Computed values

4H-SiC(000-1), with one H on each top C atom, etch step (*Si)2CH2 → the surface without it + CH2(g) (CH2 leaving; once the site has reacted with 1 H2), 0.98 nm² cell | r²SCAN+rVV10 (remark: this method missed its lab check on desorption; on the hexagonally stacked one of this polytype's two terraces) | E_rxn to the isolated products 4.53 eV
reaction Ni(iPr-amd)* → Ni* + iPr-amd* on Al-terminated NiAl(100), iPr-amd: N,N'-diisopropylacetamidinate | r²SCAN+rVV10//rev-vdW-DF2 (remark: this method puts whole depositions too far uphill) | surface reaction energy ΔE, each adsorbate in its own cell -0.14 eV
adsorbate-free Rh(111), C atom (in C2H6Al; bonded to 3 H and Al) of the adsorbed product of the step AlMe3 → AlMe2* + Me*, coverage 1.01 per nm² | r²SCAN on r²SCAN+rVV10 geometries (remark: the product may have lower forms) | Q_Bader of C (ground state) -0.72 e | Bader charge of C with the core hole (hole charge included) -1.35 e | gain in QTAIM electron population of the adsorbate due to the core hole (exaggerates the charge transfer) 0.60
Si3Ge:Sb (P-4m2, [Sb] = 1.9×10²⁰ cm⁻³, 1.56% of Ge sites), ordered alloy, periodic array of neutral dopants, at the undoped r2SCAN lattice, no spin-orbit coupling | LAK on r²SCAN geometries (remark: the same calculation in HSE06 missed its lab check) | calculated band-gap change ΔEg for jellium electron doping of the pure host to the same carrier concentration 0.002 eV
aqueous conversion of [Hg(C5H7O2)(H2O)3]⁺ (roughly seesaw, singlet, ligand bound by 1 C) to [Hg(C5H7O2)(H2O)2]⁺ (T-shaped, singlet, ligand bound by 1 C), balanced by liquid water; ligand, in any protonation state: acetylacetonate | r²SCAN-D4/SMD//B3LYP-D4 with no outer waters (remark: not checked against measurements) | ΔG°(25 °C) 2.3 kJ/mol
an O vacancy with added F near the interface of amorphous HfO2 on amorphous Al2O3, 0.1 Å into the amorphous Al2O3 from interface 1 | HSE06 (remark: one site in one model; the defect moves or rebonds away from this site; a lower structure may be missing; includes a wider rearrangement of the stack; not checked against measurements) | DFT reaction energy of passivation against F2 molecules, EF at mid-gap in amorphous HfO2 (negative values exothermic) -3.24 eV | ΔE_pass for HF → passivated defect + 1/2 H2, EF at midgap of a-HfO2 (negative = exothermic) -0.34 eV
buckled-dimer Si0.5Ge0.5(100)p(2×2) surface without adsorbates, C atom (bonded to H, 2 C and Ru; one of 8 alike) of intact adsorbed RuCp2, coverage 0.82 per nm² | HSE06 ΔSCF on r²SCAN+rVV10 geometries (remark: not checked against measurements; one random arrangement of the alloy; partly dissociated, with a bond stretched by over 18%; less sure, as electrons probably drifted into a level that the hole pulls down) | core-level C 1s binding-energy shift (relative to C bonded to H, 2 C and Ru in gaseous RuCp2) -0.03 eV
gas-phase protolysis Ru(Me-amd)2(CO)2 + (CH3)2NNH2 → Ru(CH3N(CH3)NH)(Me-amd)(CO)2 + HMe-amd, HMe-amd: N,N'-dimethylacetamidine, Me-amd: N,N'-dimethylacetamidinate | ωB97M-V//ωB97X-D3(BJ) (remark: this method missed its lab check on activation energies; the saddle lies below the separated products) | enthalpy of activation at 298 K (singlet pathway, from separated reactants) -33.1 kJ/mol